Calculated properties

Task: estimate the DD-r2SCANH result for K2AgSbO4 [#82] (-1% (001) biaxial strain).
Answer: calculated smallest direct gap 3.852 eV

Task: estimate the DFT-LDA result for Co2IrAl3 [#123].
Answer: calculated band gap 0.00 eV